Simulation summary

| compound | theory | remark | energy barrier for adatom hops across the upper terrace [eV] | activation energy for adatom hopping along the foot of the step [eV] | barrier for adatom descent by rolling over the step edge, from the upper-edge site [eV] | Ehrlich–Schwoebel barrier for hopping (step-descent saddle energy minus terrace saddle energy) [eV] | E_ex for descent of the step (from the upper edge) [eV] | saddle-point energy for step descent by exchange relative to the terrace-diffusion saddle point [eV] |
|---|---|---|---|---|---|---|---|---|
| single aluminum adatom at an A-type step, with its square microfacet, on Mg(0001) | DFT (PBEsol) | the same calculation in r2SCAN+rVV10 missed its lab check on barriers; the adatom is metastable, as it's lower once it enters or rearranges the surface | 0.058 | 0.468 | 0.412 | 0.354 | 0.103 | 0.046 |